Benchmark for YbPtSb (F-43m)

Lattice constant a. In the lab it is 6.462 Å (half-Heusler MgAgAs type, single crystal, X-ray diffraction). Calculations give 6.572 Å with r2SCAN meta-GGA.